α-cristobalite SiO2(101) with 4.9 single silanols per nm², band of the O-H stretch of weakly hydrogen-bonded OH bonded to Si (the lower in wavenumber of 2 such; one mode per cell) at the reacting site before the step Sn-O-H* + HfCl4 → Sn-O-HfCl3* + HCl (earlier: SnCl4 binds at O-H and loses Cl as HCl, then H2O replaces the grafted group's Cl with OH, releasing HCl (three times)), 1.6 nm² cell | GGA-PBEsol (remark: not checked against measurements) | surface-normal component of the infrared intensity per cell: 14 km/mol
β-Si3N4(0001) with surface densities of 6.0 nm⁻² for NH2 and 6.0 nm⁻² for NH, band of the symmetric N-H stretch of NH2 bonded to Hf and N (one mode per cell) at the reacting site after the step N-HfCl3* + N2H4 → N-HfCl2(NHNH2)* + HCl (earlier: HfCl4 binds at N-H and loses Cl as HCl), 1.5 nm² cell | GGA-PBEsol (remark: not checked against measurements; the product may have lower forms) | surface-normal component of the infrared intensity per cell: 0.3 km/mol
dimerized Si(100) slab (2×1 reconstruction, one terminal H per dimer atom), band of the rock of CH3 bonded to C (mixed with the rock of CH2 bonded to two C; rock of CH2 bonded to C and Si; one mode per cell) at the reacting site after the step Si-H* + Si(nPr)Cl3 → Si-Si(nPr)Cl2* + HCl, 1.2 nm² cell | GGA-PBEsol (remark: not checked against measurements; the product may have lower forms) | surface-normal component of the infrared intensity per cell: 0.6 km/mol
clean W(110) surface, band of the C-O stretch of O bonded to C and two W (one mode per cell) at the reacting site after the step Ru(dmbd)(CO)3 → Ru(dmbd)(CO)2* + CO* (dmbd = 2,3-dimethylbutadiene), 1.1 nm² cell | rev-vdW-DF2 (remark: not checked against measurements; the product may have lower forms) | surface-normal component of the infrared intensity per cell: 3.7 km/mol
hydroxylated monoclinic HfO2(-111) with terminal and bridging OH densities of 2.3 and 2.3 nm⁻² respectively, band of the antisymmetric Hf-O stretch of O bonded to three Hf and Mo (mixed with the Hf-O stretch of O bonded to Hf and Mo; Mo-O stretch of O bonded to three Hf and Mo; one mode per cell) at the reacting site before the step O-MoO2Cl* + H2O → O-MoO2(OH)* + HCl (earlier: MoO2Cl2 binds at O-H and loses Cl as HCl), 1.3 nm² cell | GGA-PBEsol (remark: not checked against measurements; less sure, as it couples to atoms that were held) | surface-normal component of the infrared intensity per cell: 0.0 km/mol
otherwise H-covered Ge(110), band of the antisymmetric P-H stretch of PH2 bonded to Ge (one mode per cell) at the reacting site after the step PH3(g) → PH2* + H* (at two bonded surface atoms (bare Ge and bare Ge)), 1.4 nm² cell | r2SCAN+rVV10 (remark: not checked against measurements; the product may have lower forms) | surface-normal component of the infrared intensity per cell: 0.2 km/mol
a-InGaZnO4 (6.9 OH/nm²), band of the Si-H stretch of SiH2 bonded to two O (the lower in wavenumber of 2 such; one mode per cell) at the reacting site after the step O-H* + O-SiH3* → (O)2SiH2* + H2 (earlier: SiH3(NiPr2) binds at O-H and loses NiPr2 as HNiPr2), 1.2 nm² cell | r2SCAN+rVV10 (remark: not checked against measurements; one small patch, and a learned potential made the glass; the product may have lower forms) | surface-normal component of the infrared intensity per cell: 14 km/mol
OH-terminated α-Al2O3(0001) with 5.1 terminal OH nm⁻² and 5.1 bridging OH nm⁻², band of the bend of OH bonded to three Al (mixed with the antisymmetric Al-O stretch of OH bonded to three Al; the lower in wavenumber of 2 such; 7 modes per cell), 1.4 nm² cell | rev-vdW-DF2 (remark: not checked against measurements) | surface-normal component of the infrared intensity per cell: 4.1 km/mol